First-principles data

[PBE] ordered AlAs0.5Sb0.5 (space group #160), under biaxial strain of +1.6% in the (0001) plane (remark: doubtful: the gap is so narrow that the bands may be inverted): electron effective mass = 0.07 m₀